DFT results

compound, symmetry, case, method, median mean free path of heat-carrying phonons [nm], median phonon group velocity (heat-carrying modes) [km s⁻¹], median phonon lifetime (heat-carrying modes) [ps]
Cu₆GeNbS₈, P6₃mc, T = 600 K, DFT-r2SCAN, 47, 2.2, 23
α-Li₅GaO₄, -, T = 300 K, DFT-r2SCAN, 47, 3.9, 9.4
VTe, P4/nmm, T = 600 K, r²SCAN+rVV10, 19, 1.7, 10
Y3CuGeS7, P63, at 600 K, DFT-r2SCAN, 21, 2.8, 5.7
Zn₂CrV₃O₈, R3̄, T = 300 K, r²SCAN+U, 140, 3.6, 35
Sr₃VN₃, Cmcm, T = 300 K, DFT-r2SCAN, 63, 2.8, 14
Sr₃Mg₂Cu₂P₄, P3̄m1, T = 300 K, DFT-r2SCAN, 27, 2.6, 9.5
HfTiSnO₆, P4₂nm, T = 300 K, DFT-r2SCAN, 40, 3.4, 9.4
ZrSn2Se4, Pbam, at 300 K, r²SCAN+rVV10, 7.0, 1.5, 4.7
MgSi(BO3)2, R-3, at 600 K, DFT-r2SCAN, 13, 5.6, 2.3
BaRu₆O₁₂, P4/n, T = 300 K, DFT-r2SCAN, 38, 2.5, 14
Ca(ClO₂)₂, Ccce, T = 300 K, r²SCAN+rVV10, 16, 2.7, 4.9
NaI₃O₈, P4̄, T = 300 K, DFT-r2SCAN, 7.7, 1.4, 5.5
CrGeSe3, R-3, at 300 K, r²SCAN+rVV10, 130, 2.6, 40
MgTi2O5, C2/c, at 300 K, DFT-r2SCAN, 30, 4.2, 5.6
AgZnIrF₆, P3̄1c, T = 300 K, DFT-r2SCAN, 8.0, 1.5, 4.8
MnAlSi, Pnma, T = 300 K, DFT-r2SCAN, 29, 4.5, 6.3
Sc₂S₃, Fddd, T = 600 K, DFT-r2SCAN, 26, 3.3, 5.8
scheelite HoVO₄, -, T = 300 K, DFT-r2SCAN, 34, 3.0, 9.5
SrCuScSe₃, Cmcm, T = 300 K, DFT-r2SCAN, 18, 2.2, 7.7
MgCd2O3, Cc, at 300 K, DFT-r2SCAN, 71, 2.4, 28
NaCrSe₂, R3̄m, T = 300 K, DFT-r2SCAN, 20, 2.2, 8.9
double perovskite CaMnTi₂O₆, P4₂mc, T = 600 K, r²SCAN+U, 8.2, 4.1, 2.2
ScTiSbO6, P-31c, at 300 K, DFT-r2SCAN, 49, 3.7, 12
In₂IrO₆, Pnnm, T = 300 K, DFT-r2SCAN, 50, 2.3, 19
B₆P, R3̄m, T = 600 K, DFT-r2SCAN, 140, 7.8, 18
Zn₂Sc₂O₅, R3m, T = 600 K, DFT-r2SCAN, 13, 3.2, 4.6
Mn₃Co₂₀B₆, Fm3̄m, T = 300 K, DFT-r2SCAN, 39, 3.3, 9.9
Cr3B7O13Cl, F-43c, at 300 K, r²SCAN+U, 2.9, 2.9, 0.93
MnGaAlO₄, Cmcm, T = 600 K, r²SCAN+U, 16, 3.6, 3.8
LiLaO2, P21/c, at 300 K, DFT-r2SCAN, 18, 2.9, 6.4
Sr₃Cr₂O₆, I4/mmm, T = 600 K, r²SCAN+U, 7.9, 3.2, 2.2